Calculated properties

Crystal	Symmetry	System	Method	Lowest zone-center optical phonon frequency (negative if imaginary) [cm^-1]
Sc2AlN3	P-3m1, #164	-1.6% uniaxial strain parallel to [0001]	PBEsol	194.2
Sn4SeS3	Pm-3m, #221	in the Pb4SeS3 lattice	MACE-MPA-0 (machine-learned potential)	-124.4